Within HSE06, W17Mo3S38 (space group Imm2) is found to have a calculated VBM–CBM gap of 0.99 eV. Within r²SCAN, TaNb11Si11B (space group Amm2, no. 38) is found to have a calculated VBM–CBM gap of 0.00 eV.